Computed values

1. Ti(0001) under 1.5% of biaxial tension: DFT-PBEsol mean d-band energy of surface-layer Ti relative to the Fermi energy 1.02 eV